Ca2NiCuAs2 (space group P-6m2) / HSE06 / maximum local magnetic moment: 0.14 μ_B / μ_0M: 0.02 T
WNb₁₂Ta₃Cu₁₆O₄₈ (space group C2) / r2SCAN / maximum local magnetic moment: 0.04 μ_B / unsigned degree of spin polarisation at E_F: 97 %
Ba4CrTiS8 (space group Pmc21) / r2SCAN (remark: the magnetic order is undecided) / maximum local magnetic moment: 1.76 μ_B / μ_0M: 0.06 T / lowest energy among non-FM spin configurations, referenced to FM: 0.0 meV per magnetic atom
SnSc₂Ba₂Sb (space group P4/nmm) / r2SCAN+rVV10 (remark: the magnetic order is undecided) / maximum local magnetic moment: 0.61 μ_B / μ_0M: 0.00 T / unsigned degree of spin polarisation at E_F: 0.00 % / lowest energy among non-FM spin configurations, referenced to FM: -2 meV per magnetic atom
La3Ga3Mo2O12 (space group Ia-3d) / HSE06 / maximum local magnetic moment: 1.73 μ_B / μ_0M: 0.00 T / lowest energy among non-FM spin configurations, referenced to FM: -6 meV per magnetic atom
VAl₃₈N₃₉ (space group P31m) / r2SCANh (remark: the magnetic order is undecided) / maximum local magnetic moment: 1.49 μ_B / μ_0M: 0.03 T
Pt₄CrMg (space group P4/mmm) / r2SCAN (remark: the magnetic order is undecided) / maximum local magnetic moment: 3.19 μ_B / μ_0M: 0.00 T / unsigned degree of spin polarisation at E_F: 0.00 % / lowest energy among non-FM spin configurations, referenced to FM: -1 meV per magnetic atom
Ru₃Ba₂O₁₀ (space group C2/m) / r2SCAN / maximum local magnetic moment: 1.12 μ_B / μ_0M: 0.01 T / unsigned degree of spin polarisation at E_F: 4 %
Os₃As₄S₂ (space group P2₁/c) / r2SCAN (remark: the magnetic order is undecided) / maximum local magnetic moment: 0.47 μ_B / μ_0M: 0.00 T / unsigned degree of spin polarisation at E_F: 0.00 % / lowest energy among non-FM spin configurations, referenced to FM: -4 meV per magnetic atom
FeSi64 (space group P-43m) / r2SCAN / maximum local magnetic moment: 1.97 μ_B / μ_0M: 0.00 T / lowest energy among non-FM spin configurations, referenced to FM: -3 meV per magnetic atom
ZrCe₂N₃ (space group P-3m1) / r2SCAN (remark: the magnetic order is undecided) / maximum local magnetic moment: 0.39 μ_B / μ_0M: 0.00 T / unsigned degree of spin polarisation at E_F: 0.00 % / lowest energy among non-FM spin configurations, referenced to FM: -3 meV per magnetic atom
ScFePt2 (space group I4/mmm) / r2SCAN / maximum local magnetic moment: 3.14 μ_B / μ_0M: 0.59 T / unsigned degree of spin polarisation at E_F: 42 % / lowest energy among non-FM spin configurations, referenced to FM: 78 meV per magnetic atom
Rh₂Ni₁₇O₂₀ (space group P1) / r2SCAN+U / maximum local magnetic moment: 1.67 μ_B / μ_0M: 0.06 T / lowest energy among non-FM spin configurations, referenced to FM: -90 meV per magnetic atom
Ti₁₅AlO₃₂ (space group I-4m2) / r2SCAN (remark: the magnetic order is undecided) / maximum local magnetic moment: 0.16 μ_B / μ_0M: 0.02 T
TiMnCuO₄ (space group Imma) / r2SCAN+U / maximum local magnetic moment: 3.52 μ_B / μ_0M: 0.00 T / lowest energy among non-FM spin configurations, referenced to FM: -30 meV per magnetic atom
Ca3CoHfO6 (space group C2/c) / r2SCAN+U+rVV10 / maximum local magnetic moment: 2.60 μ_B / μ_0M: 0.00 T / lowest energy among non-FM spin configurations, referenced to FM: -1 meV per magnetic atom